Simulation summary

r²SCAN gives a Zn atom (bonded to 4 O at 1.94 to 2.19 Å) in amorphous gallium-zinc oxide (1:5 Ga:Zn) (defect-free, quenched sample 1) (remark: such values missed their lab check; a learned potential made the glass) a quadrupole coupling C_Q of ⁶⁷Zn of 23.0 MHz and a field-gradient asymmetry η of 0.23.
r²SCAN gives an O atom (bonded to 1 In and 2 Ga; 2.94 Å from the defect) at an O vacancy holding two H (charge +2; as one H on metal and a hydroxyl; the missing O was bonded to 1 In, 1 Ga and 2 Zn; nearest metals Zn at 1.7 Å, Ga at 2.0 Å, Zn at 2.1 Å, In at 3.0 Å and Ga at 3.4 Å) in amorphous multicomponent oxide with In, Ga and Zn cations in a mole ratio of 3:1:2 (remark: not checked against measurements; a learned potential made the glass; includes a lasting rearrangement of the glass; without the cell's charged background, about 0.2 eV higher per unit of positive charge; with the core hole its sign may differ) an initial-state O 1s binding-energy shift (relative to its element's mean in the defect-free film) of 0.32 eV and an initial-state O 1s binding-energy shift (relative to the same atom without the defect) of -0.04 eV.
optB88-vdW//rev-vdW-DF2 gives the CO2/Cu(111) adsorption system (remark: the same calculation in rev-vdW-DF2 missed its lab check) an adsorption energy (negative if bound) of -0.19 eV and a formation energy (against H2O(g), CH4(g) and H2(g)) of 1.68 eV.
harmonic transition-state theory on r²SCAN+rVV10//rev-vdW-DF2 predicts that the reaction H2* + Br* → HBr* + H* on Si-terminated hexagonal MoSi2(10-11) (remark: the same calculation in rev-vdW-DF2 missed its lab check on barriers; DFT didn't follow the whole path) has a log10 of the backward rate constant in s⁻¹ (300 °C, per site at unit coverages) of 8.5.
r²SCAN gives an O atom (bonded to 2 In and 1 Zn; 3.37 Å from the defect) at an O vacancy holding one H (charge -1; as H on metal; the missing O was bonded to 3 In and 1 Zn; nearest metals In at 1.7 Å, In at 2.3 Å, In at 2.5 Å, In at 2.5 Å and Zn at 3.5 Å) in amorphous In-Zn oxide (In:Zn = 1:1) (remark: not checked against measurements; a learned potential made the glass; it may ionize in a larger cell; metals trap two of the electrons, and in HSE06 such forms are almost never as stable as charge +1; without the cell's charged background, about 0.2 eV higher per unit of positive charge; with the core hole its sign may differ) an initial-state O 1s binding-energy shift (relative to its element's mean in the defect-free film) of 0.12 eV and an initial-state O 1s binding-energy shift (relative to the same atom without the defect) of -0.18 eV.
CCSD(T)//ωB97X-D3(BJ) predicts that the gas-phase dissociative electron attachment e⁻ + InEtCl → InCl + C2H5⁻ (remark: not checked against measurements) has a thermochemical threshold energy at 0 K of 0.63 eV.
rev-vdW-DF2//r²SCAN+rVV10 gives the reaction Mo(NMe2)4 → Mo(NMe2)3* + NMe2* (Mo(NMe2)4 = tetrakis(dimethylamido)molybdenum) at a full inhibitor layer of (dimethylamino)trimethylsilane (bound by SiMe3(NMe2) → SiC5H14N* + ½ H2; 2.0 per nm²), less one molecule per cell, on bare molybdenum(110) (1.54 nm² cell) (remark: not checked against measurements) a transition-state energy (relative to the separated reactants) of -2.60 eV, an activation barrier (from the adsorbed state) of 0.10 eV, a shift of the transition-state energy by the inhibitor (inhibited less uninhibited surface, each at its best site) of 1.25 eV and a reaction energy (from the separated reactants to the adsorbed products) of -3.12 eV.
r²SCAN+rVV10 gives a free-standing (010) film of 10 cation layers cut from β (C2/m) Ga2O3 (indexed on a 12.2 × 3.0 × 5.8 Å cell, with 4 H2O taken up on each face per 69 Å² cell) (remark: not checked against measurements) a change from the bulk in the spacing between cation layers 1 and 2 (counted from the surface, mean of both faces) of -1.5 %, a change from the bulk in the spacing between cation layers 2 and 3 (counted from the surface, mean of both faces) of 0.3 %, a change from the bulk in the spacing between cation layers 3 and 4 (counted from the surface, mean of both faces) of 0.4 %, a change from the bulk in the spacing between cation layers 4 and 5 (counted from the surface, mean of both faces) of -0.4 % and a change from the bulk in the spacing between cation layers 5 and 6 (counted from the surface, mean of both faces) of 0.4 %.
DFT-LDA predicts that a (111)-stacked superlattice of perovskite-structured SrTiO3 and CaZrO3 (1 and 1 cation planes in turn, stress-free, space group Pc, pseudocubic axes a ≤ b ≤ c, single domain at 0 K and fixed strain) (remark: the same calculation in r2SCAN+rVV10 missed its lab check; the cell is polar, so this may be a frozen ferroelectric's response; omits the quantum motion that keeps real SrTiO3 non-polar) has a permittivity between fields of ±1 MV/cm (normal to the layers) of 50.2, a polarization induced by 1 MV/cm (normal to the layers, in the stiffer sense) of 4.21 μC/cm², an energy density stored at 1 MV/cm (normal to the layers, in the stiffer sense) of 2.08 J/cm³, a polarization induced by 1 MV/cm (normal to the layers, in the softer sense) of 4.50 μC/cm² and an energy density stored at 1 MV/cm (normal to the layers, in the softer sense) of 2.27 J/cm³.
r²SCAN gives C [Fd-3m] (in compression along [100], other stresses relaxed) a lowest phonon frequency (over a small supercell's wavevectors without the translations, negative if imaginary, at 24% compressive strain) of 17.15 THz.
r²SCAN gives the F_O-P_Si associate in alpha-quartz SiO2 (charge 0, C1 symmetry, atom: the defect's P, with 3 O as neighbours) an on-site force constant (stiffest axis, with all other atoms held) of 37.5 eV/Å², an on-site force constant (middle axis, with all other atoms held) of 32.9 eV/Å² and an on-site force constant (softest axis, with all other atoms held) of 31.5 eV/Å².
r²SCAN+rVV10 predicts that the reaction Al* + 3 F* + 3 HCOOH(g) → Al vacancy + Al(HCOO)3(g) + 3 HF(g) at a top Al atom (originally bonded to 4 F and 2 O) on amorphous AlOF (a-AlOF) (in a rebuilt form of the surface, 1.39 nm² cell) (remark: this method missed its lab check on which materials etch; one site of one small amorphous model) has an overall reaction energy per atom removed of 5.38 eV.